First-principles data

At the r²SCAN level, PdCu<sub>2</sub> (I4/mmm, #139) shows an a of 2.921 Å and a unit-cell edge length c of 8.879 Å.

At the GGA-PBEsol level, CoPdNi<sub>2</sub>(11-20) (P3m1, #156) (film 5.1 angstroms in thickness) shows a surface energy γ of 2.29 J m⁻².

In the lab, bulk W0.2Mo0.8Se2 (alloy, P63/mmc) shows a smallest direct gap of 1.55 eV (single crystal, 300 K, A exciton transition energy, exciton binding not added, piezoreflectance). At the r²SCAN+D3(BJ) level, a 2D sheet of ordered W<sub>0.2</sub>Mo<sub>0.8</sub>Se<sub>2</sub> (Cm, #8) (1-layer-thick film) shows a calculated direct gap E<sub>g</sub>,dir of 1.574 eV.

At the vdW-DF3-opt2 level, Sc<sub>2</sub>TiRu<sub>3</sub>Si<sub>3</sub>(010) (Amm2, #38) (film 11.6 angstroms in thickness) (remark: doubtful: it includes the strain energy of another functional's geometry) shows a surface energy γ of 2.44 J m⁻².

At the r²SCAN level, Fe<sub>2</sub>PtPd(110) (P4/mmm, #123) (film 7.6 angstroms in thickness) shows an E<sub>vac</sub> − E<sub>F</sub> of 4.72 eV.

According to r²SCAN+D3(BJ)-ATM, neutral v<sub>C</sub> (site 1 of 3) in Ti<sub>3</sub>V<sub>3</sub>C<sub>5</sub>N (P4/mmm, #123) (relative to the pure elements, supercell of 48 atoms) (remark: doubtful: it includes the strain energy of another functional's geometry) has a formation energy E<sub>f</sub> of 0.43 eV.

At the GGA-PBEsol level, Ge<sub>Sn</sub> (site 2 of 3) in MgLa<sub>2</sub>Sn<sub>8</sub> (Cmmm, #65) (1-in-24 replacement) shows a mean density of states in a window of roughly ±0.4 eV centred on E<sub>F</sub> of 0.531 states/eV per atom.

At the vdW-DF2 level, Bi<sub>Mn</sub> in Sr<sub>2</sub>MnTe<sub>2</sub>F<sub>2</sub> (P-4m2, #115) (1-in-4 replacement) shows a total magnetic moment per cell of 4 μB and a maximum site-projected spin moment of 4.281 μB.

At the r²SCAN level, GeS (Amm2, #38) shows a mean density of states in a window of roughly ±0.4 eV centred on E<sub>F</sub> of 0.062 states/eV per atom.

At the DSH level, a neutral Pb interstitial in PbGe2F6 (C2/m) (36-atom cell) shows a calculated energy separation between the highest filled and lowest empty states of 2.362 eV.

According to MACE-MPA-0 (machine-learned potential), neutral Rh<sub>Co</sub> in RhCo<sub>2</sub> (Fd-3m, #227) (Co-rich case, periodic cell with 24 atoms) has a formation energy E<sub>f</sub> of 0.56 eV.

At the HSE level, B<sub>C</sub> (site 6 of 8) in TiSi<sub>7</sub>C<sub>8</sub> (Cm, #8) (1-in-16 replacement) shows a calculated largest energy gap near the Fermi level of 1.338 eV, a calculated energy separation between the highest filled and lowest empty states of 1.338 eV, a total magnetic moment per cell of 1 μB and a maximum site-projected spin moment of 0.362 μB.

At the GGA-PBEsol level, a (001) film of TaSn (about 11 Å thick) shows an E<sub>vac</sub> − E<sub>F</sub> of 4.14 eV.

According to vdW-DF-cx, Hf<sub>3</sub>ZrS<sub>5</sub>Te<sub>3</sub> (P3m1, #156) has a mean density of states in a window of roughly ±0.4 eV centred on E<sub>F</sub> of 0.240 states/eV per atom.

At the r²SCAN level, a neutral O interstitial in Pt2AgSn4 (R-3m) (28-atom cell) shows a mean density of states in a window of roughly ±0.4 eV centred on E<sub>F</sub> of 0.300 states/eV per atom.

At the PET-MAD-S 1.6 (machine-learned potential) level, Zn<sub>2</sub>ZrF<sub>8</sub> (C2/m, #12) shows a lowest ω<sub>opt</sub>(Γ) (< 0 if imaginary) of 78.47 cm-1.